Calculations on tetragonal UGeS (P4/nmm) with PBEsol yield a near-Fermi-level density of states (DOS, window half-width ≈ 0.2 eV) of 1.609 states/eV per atom, a spin polarization P close to the Fermi level of 71.06 %, a Hill-averaged shear modulus GH of 75.86 GPa, a Hill-averaged Young's modulus of 185.7 GPa, a C11 of 212.2 GPa and a C12 of 135.1 GPa.